DFT results

[DFT-r2SCAN] Zr6Bi2Te in Amm2: absorption of a small sphere in water (400 to 700 nm) = 16 μm²/μm³, absorption of a small sphere in water (700 to 1350 nm) = 4.3 μm²/μm³